Compound & Space group & System & Theory & Result \\
\hline
Ni2RhS4 & Imma & (103) surface plane & r2SCAN+rVV10 & surface energy γ 1.1 J/m² \\
Ba4O3 & R-3m & (0001) surface plane & r2SCAN+rVV10 & workfunction 3.5 eV \\